{"compound": "H2 adsorbed on bare CoSi2(111), ending in a Si-Co-Si trilayer", "system": "coverage 0.91 per nm², intact", "method": "r²SCAN+rVV10", "remark": "at best metastable, as a reacted form is lower in r2SCAN+rVV10", "d_min(H_ads···Si_surf), nonbonded [Å]": 3.51, "largest change in hydrogen-hydrogen bond length on adsorption [Å]": 0.003}